Task: estimate the optB88-vdW//r2SCAN+rVV10 result for the reaction O-[C3H9Si]* + Ru(EtCp)2 → O-Ru(EtCp)* + [C3H9Si]EtCp (Ru(EtCp)2 = bis(ethylcyclopentadienyl)ruthenium) at a full inhibitor layer of (dimethylamino)trimethylsilane (bound by SiMe3(NMe2) + H* → SiC3H9* + C2H7N; 2.5 per nm²), less one molecule per cell, on (101) surface of α-cristobalite SiO2 with 4.9 single Si-OH groups per nm² (lateral cell area: 1.63 nm²) (remark: not checked against measurements).
Answer: reaction energy (from the separated reactants to the adsorbed products) 2.10 eV

Q: What does ωB97X-D3(BJ) give for the transition state of the gas-phase ligand exchange Ir(acac)(CO)2 + SiH2I2 → IrI(CO)2 + SiH2IOC(CH3)(CHC(CH3)(O)) (singlet path, step 2 of 2; acac: acetylacetonate)?
A: The Ir-O distance (bond that the reaction breaks) is 2.11 Å, the Ir-O Mayer bond order (bond that the reaction breaks) is 0.33, the Si-I distance (bond that the reaction breaks) is 2.67 Å, the Si-I Mayer bond order (bond that the reaction breaks) is 0.71, the Ir-I distance (bond that the reaction forms) is 2.65 Å and the Ir-I Mayer bond order (bond that the reaction forms) is 0.56.

Q: What does r2SCAN on HSE06 geometries give for Ni(In) in bixbyite indium oxide [Ia-3, no. 206] (charge -1, spin 1, on the In site with 6 O at a mean 2.18 Å, about S6 symmetry, nucleus: In with 6 O at 2.11 to 2.25 Å, 3.81 Å from the atom with the most spin, mean of 6 alike)?
A: The quadrupole coupling eQVzz/h of ¹¹⁵In is 129 MHz and the net spin on the atom (in its Voronoi cell) is 0.002 electrons.

Q: What does transition-state theory on rev-vdW-DF2//r2SCAN+rVV10 give for the reaction HfCp(NMe2)3 → C11H22HfN3* + H* (by C-H scission; HfCp(NMe2)3 = (cyclopentadienyl)tris(dimethylamido)hafnium) at a full inhibitor layer of hexafluoroacetylacetone (enol) (bound by Hhfac → C5HO2F6* + ½ H2; 2.0 per nm²) on bare W(110) (1.48 nm² cell, gas at 10 Pa) (remark: not checked against measurements; a product has no bond to the surface, and might desorb; assumes that the H is carried off; with estimated vibrations)?
A: The log10 of the net rate per site in s⁻¹, ignoring competing reactions (150 °C) is -2.5, the log10 of the net rate per site in s⁻¹, ignoring competing reactions (250 °C) is -3.4 and the log10 of the net rate per site in s⁻¹, ignoring competing reactions (350 °C) is -4.0.

Task: estimate the transition-state theory on r2SCAN+rVV10 result for the reaction Ru(cymene)(chd) → Ru(cymene)* + chd (Ru(cymene)(chd) = (1,3-cyclohexadiene)(p-cymene)ruthenium) on amorphous HfO2 with 6.7×10¹⁴ OH/cm² (1.19 nm² surface unit cell, gas-phase pressure of 10 Pa) (remark: this method missed its lab check on sticking probabilities; a lower path may exist; crowded by its periodic images; one patch of a glass that a learned potential made; with estimated vibrations).
Answer: log10 of the net rate per site in s⁻¹, ignoring competing reactions (150 °C) -26.9, log10 of the net rate per site in s⁻¹, ignoring competing reactions (250 °C) -21.0, log10 of the net rate per site in s⁻¹, ignoring competing reactions (350 °C) -18.1 and log10 of the net rate per site in s⁻¹, ignoring competing reactions (450 °C) -15.9

Task: estimate the r2SCAN-D4//ωB97X-D3(BJ) result for the gas-phase dissociative ionization e⁻ + HtBu-amd → (CH3)3CNHC(CH2)NC(CH3)3⁺ (rearranged) + H + 2 e⁻ (parent molecule: N,N'-di-tert-butylacetamidine).
Answer: thermochemical threshold energy at 0 K 9.74 eV

Task: estimate the optB86b-vdW on r2SCAN geometries result for Ru on Ti's site in TiTaN2 [I41/amd] (an ordered alloy) (remark: not checked against measurements).
Answer: solution energy (against bulk Ru and bulk Ti) 4.94 eV

Q: What does r2SCAN ΔSCF give for a Ga atom (neighbours O at 1.85, 1.85 and 1.88 Å; H at 1.64 Å; nearest metal Ga at 3.03 Å; 1.64 Å from the defect) at an O vacancy holding two H (charge +2; as one H on metal and a hydroxyl; the missing O was bonded to 1 In, 1 Ga and 1 Zn; nearest metals Ga at 1.8 Å, In at 2.1 Å, Zn at 2.6 Å, Ga at 3.1 Å and Zn at 3.8 Å) in amorphous InGaZnO4 of low density (4.75 g/cm³) (remark: not checked against measurements; a learned potential made the glass; without the cell's charged background, about 0.2 eV higher per unit of positive charge)?
A: The core-level Ga 2p binding-energy shift (relative to its element's mean in the defect-free film) is 0.97 eV.

Q: What does r2SCAN give for In2O3 (Ia-3) with Hf on 3.12% of the In sites (9.5×10²⁰ cm⁻³) (periodic array of neutral dopants, site beside 6 O, at the undoped r2SCAN lattice, site symmetry 2, no spin-orbit coupling) (remark: the same calculation in HSE06 missed its lab check; another form is close in energy, and other methods may prefer it)?
A: The calculated change in the band gap (undoped host with as many electrons in jellium) is -0.020 eV, the rise of the absorption edge (undoped host with as many electrons in jellium) is 1.206 eV, the optical effective mass (undoped host with as many electrons in jellium) is 0.388 m_e and the unscreened plasma energy (undoped host with as many electrons in jellium) is 1.84 eV.

Q: What does optB88-vdW//rev-vdW-DF2 give for the reaction IrO(MeCp)* → Ir(MeCp)* + O* on Ir(211) (remark: this method puts whole depositions too far uphill)?
A: The reaction energy (each species adsorbed separately) is -0.96 eV.

Q: What does ωB97M-V/C-PCM//B3LYP-D4 give for the aqueous cleavage of the Si-O bond of Si(OSiH3)F2-OSiH3 (a cluster model of SiO2) by H2PO4⁻ (3 further explicit waters, etchant at 1 mol/L, an alternative to the lowest path found, associative path) (remark: this method missed its lab check)?
A: The Gibbs energy barrier at 25 °C (largest rise from the reactants or any minimum reached first) is 41.8 kJ/mol.

Q: What does rev-vdW-DF2 give for a 4-layer stack of WS2 in AbA BcB AbA BcB stacking (sites lettered from the bottom, anions in capitals) (remark: not checked against measurements)?
A: The lattice constant (fixed at the lone layer's) is 3.170 Å, the interlayer binding energy (per interface) is 22.50 meV/Å², the electrostatic potential step (vacuum above minus below) is -60.9 mV and the out-of-plane 2D polarization (positive upward) is -0.539 pC/m.